DFT results

- Mn2Co4Ga2C (I4/mmm): DFT-PBEsol energy of formation -0.21 eV per atom
- Ge3SSeTe (Cm), (010) surface, 5.9 Å film: HSEsol computed band gap 0.86 eV
- HfZn3Al3 (R-3m): DFT-PBEsol energy of formation -0.14 eV per atom
- IrZnGa (P-62m), (10-10) facet, 14.4 Å film: DFT (r2SCAN) density of states within about 0.2 eV of the Fermi level 0.385 states/eV per atom
- Pd5Se4 (P2_1/c), (010) facet, 9.2 Å film: hybrid DFT (HSE06) computed band gap 0.00 eV
- CrRh2Sn (P4/mmm), Pt substitutional on Rh, 1 in 16: DFT (LDA) density of states within about 0.4 eV of the Fermi level 0.836 states/eV per atom, spin polarisation near the Fermi level 51.17 %, net spin moment of the cell 27.78 μB, largest spin moment on one atom 3.037 μB
- MnFe2Ni3 (C2/m), (100) facet, 14.9 Å film: DFT (LDA) net moment 1.73 μB per atom
- Zn2STe (P3m1), neutral Te vacancy (site 3 of 4), 48-atom cell: DFT-PBEsol mean outward shift of the defect site's first shell of neighbours -0.378 Å, largest shift of a host atom 0.670 Å
- SrGe2As2 (R-3m), two-dimensional (2D) nanosheet, 2 layers: hybrid DFT (HSE06) computed smallest direct gap 0.473 eV
- CsK2Au3C6 (C2/m): GAM hole mass (harmonic mean over directions) 0.825 m_e, energy of mixing from CsAuC2 and KAuC2 in the P4/mmm structure 12.77 meV/atom
- K2CuVS4 (Fddd), P substituting for S, 1 in 16: PET-OMat-S (machine-learned potential) substitution energy 2.09 eV
- Rh3Bi2S2 (I2_13), P substitutional on S, 1 in 8: DFT-PBEsol density of states within about 0.4 eV of the Fermi level 0.515 states/eV per atom